Crystal  System  Method  Remark  Result
amorphous MoO3 with 4.1 × 10¹⁴ OH/cm² (model of Mo native oxide)  reaction O-H* + Mo(MeCp)(CO)2(NO) → O-Mo(CO)2(NO)* + MeCpH (Mo(MeCp)(CO)2(NO) = dicarbonyl(methylcyclopentadienyl)(nitrosyl)molybdenum), 1.46 nm² periodic slab model  HSE06-D3(BJ)//r2SCAN+rVV10  not checked against measurements; one patch of a glass that a learned potential made  reaction energy from the separated reactants to the adsorbed products -0.98 eV
amorphous HfO2 with 6.7 OH per 100 Å² of surface  reaction O-H* + ZrCl4 → O-ZrCl3* + HCl at a full inhibitor layer of (dimethylamino)trimethylsilane (bound by SiMe3(NMe2) + H* → SiC3H9* + C2H7N; 2.5 per nm²), 1.19 nm² periodic slab model  rev-vdW-DF2//r2SCAN+rVV10  not checked against measurements; one patch of a glass that a learned potential made  E_TS relative to the separated reactants 0.03 eV; activation energy from the adsorbed state 0.81 eV; change in transition-state energy on inhibition, inhibited minus uninhibited, most favourable site on each surface 1.35 eV; reaction energy from the separated reactants to the adsorbed products -0.23 eV; reaction energy including product desorption, relative to the separated reactants -0.07 eV